Calculated properties

Q: What does MACE-MPA-0 (machine-learned potential) give for the C(N) defect (next to 2 Mg, 3 Nb and 1 Sc) in Nb2ScMgN4 (P2/m) (substituted fraction x = 1/16) (remark: doubtful: the cells may differ in a second way, such as a distortion that only some of them made, so their differences needn't come from the stated change)?
A: The energy of substitution is 1.69 eV.

Q: What does PET-MAD-S 1.6 (machine-learned potential) give for the Al(Ge) defect (next to 4 Co) in Co3RuSr2Ge4 (C222) (substituted fraction x = 1/12)?
A: The energy of substitution is 0.55 eV.

Task: estimate the optB86b-vdW result for the Au(Sn) defect in SnSb2Te4 (R-3m) (substituted fraction x = 1/4) (remark: doubtful: it includes the strain energy of another functional's geometry).
Answer: energy of substitution 0.95 eV

Task: estimate the r2SCAN meta-GGA result for the Pd(Pt) defect in Bi2Pt3Se2 (I2_13) (substituted fraction x = 1/12).
Answer: energy of substitution -0.14 eV

Task: estimate the r2SCAN+rVV10 result for Cd substituting for Au (site 1 of 3) in Au5Cu3 (Cmmm) (1 in 20).
Answer: energy of substitution -0.33 eV

Task: estimate the DFT (PBEsol) result for the Pt(Pd) defect in Bi2PdSrO6 (R3) (substituted fraction x = 1/4).
Answer: energy of substitution -0.43 eV

Task: estimate the PET-MAD-S 1.6 (machine-learned potential) result for the Si(Ga) defect in Ga2InMg9 (P4/mmm) (substituted fraction x = 1/8).
Answer: energy of substitution 0.46 eV

Q: What does optB88-vdW give for the S(Se) defect (site 7 of 7) in Zn4Mg3Se7 (R3m) (substituted fraction x = 1/21) (remark: doubtful: it includes the strain energy of another functional's geometry)?
A: The energy of substitution is -0.55 eV.

Q: What does HSE06 hybrid DFT give for the Au(Zn) defect in ZnLa2BaO5 (I4/mcm) (substituted fraction x = 1/4) (remark: doubtful: it includes the strain energy of another functional's geometry)?
A: The energy of substitution is 4.54 eV.

Q: What does HSE06 hybrid DFT give for the B(Si) defect (site 2 of 4) in WSi4C5 (P3m1) (substituted fraction x = 1/16) (remark: doubtful: it includes the strain energy of another functional's geometry)?
A: The energy of substitution is 2.02 eV.

Task: estimate the rVV10 result for the I(Te) defect (6-fold site) in Bi2Te3-type indium sesquitelluride (R-3m) (substituted fraction x = 1/21).
Answer: energy of substitution -0.96 eV

Task: estimate the r2SCAN+D3(BJ) result for the N(O) defect (next to 3 Mg and 1 Zn) in ordered Mg0.5Zn0.5O (Pmc2_1) (substituted fraction x = 1/16).
Answer: energy of substitution 5.68 eV

Q: What does DFT-LDA give for the Hg(Al) defect in AlCu3Ni4 (Pmm2) (substituted fraction x = 1/4) (remark: doubtful: it includes the strain energy of another functional's geometry)?
A: The energy of substitution is 2.22 eV.

Task: estimate the r2SCAN+rVV10 result for Ti substituting for Ru in RuCuO4 (Pnc2) (1 in 4) (remark: doubtful: it includes the strain energy of another functional's geometry).
Answer: energy of substitution -5.87 eV

Task: estimate the r2SCAN meta-GGA result for the Si(As) defect (6-fold site) in ZnCaSrAs2 (Cmc2_1) (substituted fraction x = 1/12).
Answer: energy of substitution 2.47 eV

Task: estimate the DFT (PBEsol) result for the Cu(Co) defect (site 2 of 2) in Co2CaP2 (P3_221) (substituted fraction x = 1/12).
Answer: energy of substitution 1.73 eV

Q: What does DFT (PBEsol) give for Hf substituting for Ti (site 1 of 2) in Ti (C2/m) (1 in 36)?
A: The energy of substitution is 0.16 eV.

Q: What does PET-OMAD-S (machine-learned potential) give for the Ag(Hg) defect (10-fold site) in InHg10Ba3 (C2/m) (substituted fraction x = 1/20)?
A: The energy of substitution is 0.36 eV.

Task: estimate the LAK result for the Ca(Pd) defect in pyrite-type palladium dinitride (substituted fraction x = 1/8) (remark: doubtful: it includes the strain energy of another functional's geometry).
Answer: energy of substitution -3.11 eV

Task: estimate the HSE06 hybrid DFT result for the P(Si) defect (site 3 of 6) in ordered Sn0.3Ge0.1Si0.6 (Cm) (substituted fraction x = 1/18).
Answer: energy of substitution 0.54 eV

Q: What does PET-OMat-S (machine-learned potential) give for the Ni(Zn) defect (site 1 of 3) in InZn4Pt3Sr2 (C222) (substituted fraction x = 1/12)?
A: The energy of substitution is 1.01 eV.

Task: estimate the DFT-LDA result for the I(Te) defect in Ti2Te3 (R-3) (substituted fraction x = 1/18) (remark: doubtful: it includes the strain energy of another functional's geometry).
Answer: energy of substitution -0.30 eV

Task: estimate the HSE06 hybrid DFT result for the Ni(Pd) defect in PdZr2Hf (P4/mmm) (substituted fraction x = 1/8) (remark: doubtful: it includes the strain energy of another functional's geometry).
Answer: energy of substitution 1.08 eV

Task: estimate the r2SCAN+rVV10 result for the Pt(Co) defect in L21 AlCo2Ti (substituted fraction x = 1/16).
Answer: energy of substitution -1.16 eV

Q: What does DFT-LDA give for the Zn(Al) defect (9-fold site) in Al3Cu2La3 (P2_1/m) (substituted fraction x = 1/12) (remark: doubtful: it includes the strain energy of another functional's geometry)?
A: The energy of substitution is 0.20 eV.

Task: estimate the DFT (PBEsol) result for the Sn(Te) defect in ZnCu2GeTe4 (I-4) (substituted fraction x = 1/16) (remark: doubtful).
Answer: energy of substitution 1.11 eV

Task: estimate the SevenNet-l3i5 (machine-learned potential) result for the Be(Ga) defect (2-fold site) in iron trigallide (P4_2/mnm) (substituted fraction x = 1/24).
Answer: energy of substitution 0.77 eV

Task: estimate the HSE06 hybrid DFT result for the Sb(Te) defect in ordered K0.5Na0.5CuTe (P-3m1) (substituted fraction x = 1/8) (remark: doubtful: it includes the strain energy of another functional's geometry).
Answer: energy of substitution 1.70 eV

Task: estimate the DFT (PBEsol) result for the Zn(Ge) defect (site 3 of 3) in ordered SrSi0.25Ge0.75 (Pmm2) (substituted fraction x = 1/12).
Answer: energy of substitution 0.92 eV

Task: estimate the r2SCAN meta-GGA result for Bi substituting for Sn (site 2 of 2) in SnSi3 (P-4m2) (1 in 6).
Answer: energy of substitution 1.12 eV

Task: estimate the DFT-LDA result for Au substituting for Cu in Ca2Pt3CuGa4 (P-4m2) (1 in 4) (remark: doubtful: it includes the strain energy of another functional's geometry).
Answer: energy of substitution -0.58 eV

Q: What does HSE06 hybrid DFT give for In substituting for Ge in Y2GeMoO8 (I-4) (1 in 4) (remark: doubtful: it includes the strain energy of another functional's geometry)?
A: The energy of substitution is 4.16 eV.